Calculated properties

Calculations on the (100) surface of SrLaSi3 (space group Cmcm) (9.0 Å film) with optB88-vdW (remark: doubtful) yield a density of electronic states g(E) within roughly 0.2 eV on either side of the Fermi level of 0.752 states/eV per atom. Calculations on the (100) surface of SrMg2InGe (space group I4mm) (4.5 Å film) with DFT (LDA) yield a density of electronic states g(E) within roughly 0.2 eV on either side of the Fermi level of 0.460 states/eV per atom. With DFT (LDA), we obtain for tetragonal Hf4RuRh3(100) (space group No. 139) (film thickness 4.5 Å) a density of electronic states g(E) within roughly 0.2 eV on either side of the Fermi level of 0.646 states/eV per atom. Calculations on hexagonal Ti4AlSiC2 (space group No. 187) with DFT-HSE06 yield a density of electronic states g(E) within roughly 0.2 eV on either side of the Fermi level of 0.293 states/eV per atom. With DFT-HSE06, we obtain for a slab model of the (100) surface of ScPd7Ge2 (slab thickness of about 8 Å, indexed in the ordered cell, Pd atoms nearest the surface replaced with Cu) (remark: doubtful: the cells may differ in a second way, such as a distortion that only some of them made, so their differences needn't come from the stated change) a density of electronic states g(E) within roughly 0.2 eV on either side of the Fermi level of 0.315 states/eV per atom. Calculations on cubic Ra2Sn(111) (space group No. 225) (film thickness 9.8 Å) with WC yield a density of electronic states g(E) within roughly 0.2 eV on either side of the Fermi level of 0.705 states/eV per atom. Calculations on a slab model of the (001) surface of Ti2NbGe6 (approximately 14 Å in thickness, {0001}-oriented with respect to the parent hexagonal axes) with DFT-HSE06 yield a density of electronic states g(E) within roughly 0.2 eV on either side of the Fermi level of 0.503 states/eV per atom. With HISS, we obtain for tetragonal Mg5Pd4In4(101) (space group No. 87) (film thickness 9.9 Å) a density of electronic states g(E) within roughly 0.2 eV on either side of the Fermi level of 0.328 states/eV per atom. With DFT-HSE06, we obtain for orthorhombic Y2CuSe(100) (space group No. 63) (film thickness 15.4 Å) a density of electronic states g(E) within roughly 0.2 eV on either side of the Fermi level of 0.567 states/eV per atom. Calculations on tetragonal NbRhAu (space group No. 107) with DFT-HSE06 yield a density of electronic states g(E) within roughly 0.2 eV on either side of the Fermi level of 0.479 states/eV per atom and a mean Fermi speed of 4.402 10⁵ m/s. Calculations on tetragonal ordered Ta0.375Nb0.625(110) (space group No. 123) (film thickness 9.3 Å) with r2SCAN+D3(BJ)-ATM yield a density of electronic states g(E) within roughly 0.2 eV on either side of the Fermi level of 1.289 states/eV per atom. With AM05, we obtain for tetragonal SrMoF6(110) (space group No. 87) (film thickness 4.3 Å) (remark: doubtful: the average over energy may be far from the value at the Fermi level itself, and can even change the other way) a density of electronic states g(E) within roughly 0.2 eV on either side of the Fermi level of 0.703 states/eV per atom. Calculations on tetragonal LaPd4Sn2(001) (space group No. 136) (film thickness 4.2 Å) with DFT-PBEsol yield a density of electronic states g(E) within roughly 0.2 eV on either side of the Fermi level of 1.023 states/eV per atom. Calculations on orthorhombic Ba2GaAsP(100) (space group No. 59) (film thickness 4.3 Å) with WC yield a density of electronic states g(E) within roughly 0.2 eV on either side of the Fermi level of 0.848 states/eV per atom. With r2SCAN+SOC, we obtain for tetragonal Zr2NbBi (space group No. 123) a density of electronic states g(E) within roughly 0.2 eV on either side of the Fermi level of 0.594 states/eV per atom and a mean Fermi speed of 4.227 10⁵ m/s. With HSEsol, we obtain for tetragonal Sc4TiN5(110) (space group No. 139) (film thickness 8.8 Å) a density of electronic states g(E) within roughly 0.2 eV on either side of the Fermi level of 0.112 states/eV per atom. Calculations on orthorhombic Sn3CuO4 (space group No. 38) with MS-PBEl yield a density of electronic states g(E) within roughly 0.2 eV on either side of the Fermi level of 0.222 states/eV per atom. With DFT-PBEsol, we obtain for hexagonal UAu2(10-10) (space group No. 191) (film thickness 8.3 Å) (remark: not the ground state) a density of electronic states g(E) within roughly 0.2 eV on either side of the Fermi level of 1.985 states/eV per atom, a degree of spin polarisation around E_F of 67.64 % and a highest spin magnetic moment among all atomic sites of 2.541 μB. Calculations on a slab model of the (110) surface of TiPd2Sn (≈9 Å thick, Pd → Ni substitution at the outermost Pd sites) with DFT-HSE06 yield a density of electronic states g(E) within roughly 0.2 eV on either side of the Fermi level of 0.511 states/eV per atom. With DFT-r2SCAN, we obtain for tetragonal Sc5RhIn4 (space group No. 123) (remark: doubtful) a density of electronic states g(E) within roughly 0.2 eV on either side of the Fermi level of 0.503 states/eV per atom and a degree of spin polarisation around E_F of 29.67 %. With optB86b-vdW, we obtain for RuPtNi2Al2 (space group P4mm) a density of electronic states g(E) within roughly 0.2 eV on either side of the Fermi level of 0.876 states/eV per atom. Calculations on orthorhombic Cu5In(100) (space group No. 65) (film thickness 5.7 Å) with EV93 yield a density of electronic states g(E) within roughly 0.2 eV on either side of the Fermi level of 0.341 states/eV per atom. Calculations on tetragonal MgHf4Zr5(110) (space group No. 123) (film thickness 8.9 Å) with DFT-HSE06 yield a density of electronic states g(E) within roughly 0.2 eV on either side of the Fermi level of 0.885 states/eV per atom. With optPBE-vdW, we obtain for the (10-10) surface of La3RhAl3Sn2 (space group P-62m) (6.4 Å film) a density of electronic states g(E) within roughly 0.2 eV on either side of the Fermi level of 0.866 states/eV per atom. With HISS, we obtain for orthorhombic molybdenum disilicide(001) (space group No. 62) (film thickness 8.4 Å) a density of electronic states g(E) within roughly 0.2 eV on either side of the Fermi level of 0.155 states/eV per atom. Calculations on the (100) surface of PuPd2Si2 (space group I4/mmm) (8.1 Å film) with DFT-PBEsol (remark: not the ground state) yield a density of electronic states g(E) within roughly 0.2 eV on either side of the Fermi level of 2.016 states/eV per atom, a degree of spin polarisation around E_F of 70.80 % and a highest spin magnetic moment among all atomic sites of 5.374 μB. Calculations on the (001) surface of Nb2Ni7 (space group C2/m) (5.9 Å film) with DFT-PBEsol (remark: doubtful) yield a density of electronic states g(E) within roughly 0.2 eV on either side of the Fermi level of 1.187 states/eV per atom. With DFT-HSE06, we obtain for rhombohedral ZrTi6Ge4(0001) (space group No. 166) (film thickness 14.0 Å) a density of electronic states g(E) within roughly 0.2 eV on either side of the Fermi level of 0.730 states/eV per atom. Calculations on trigonal ZrTi2Te6 (space group No. 162) with SCAN+rVV10 yield a density of electronic states g(E) within roughly 0.2 eV on either side of the Fermi level of 0.402 states/eV per atom. With BEEF-vdW, we obtain for hexagonal Hf2RuAl3(10-10) (space group No. 194) (film thickness 13.6 Å) a density of electronic states g(E) within roughly 0.2 eV on either side of the Fermi level of 0.817 states/eV per atom. Calculations on orthorhombic Ti5NbAl6(001) (space group No. 71) (film thickness 11.9 Å) with DFT-r2SCAN yield a density of electronic states g(E) within roughly 0.2 eV on either side of the Fermi level of 0.737 states/eV per atom. With DFT-PBEsol, we obtain for tetragonal Zr2FeIn(110) (space group No. 123) (film thickness 8.9 Å) a density of electronic states g(E) within roughly 0.2 eV on either side of the Fermi level of 0.715 states/eV per atom and a highest spin magnetic moment among all atomic sites of 0.000 μB.